- PtCr3N in Pm-3m, No. 221, Sn_Pt center, 25% Sn substitution: r²SCAN (remark: not the ground state; doubtful) near-Fermi-level density of states (DOS, window half-width ≈ 0.4 eV) 0.966 states/eV per atom
- HfZr2NbN4 in R-3m: PBEsol E_form -1.73 eV per atom
- (010) ordered Sn0.4Ge0.6Se0.8Te0.2 surface in Cm, No. 8, 4.1 Å thick layer: HISS+SOC conduction band minimum below the vacuum level 3.77 eV
- lizardite-1T (Mg3H4Si2O9), atomically thin sheet, 2 ML: HSE06+D3 calculated bandgap energy 0.86 eV
- ordered ZnS0.8Te0.2 in I-4, No. 82: HSE06 lattice constant a 8.796 Å, unit-cell parameter c 5.569 Å, crystal density 4.492 g/cm3, avg. NN distance rNN 2.380 Å, minimum distance between any two atoms 2.353 Å
- (100) Cu2AuSiS4 surface in I-42m, No. 121, 10.7 Å thick layer: r²SCAN calculated bandgap energy 0.00 eV
- (100) ordered Si0.5Ge0.25Sn0.25 surface in Ama2, No. 40, H-capped slab of thickness 6.0 Å: TPSS E_vac − E_VBM 4.80 eV
- KHBr2 in P6_3/mmc, No. 194: PBEsol bulk modulus B 10 GPa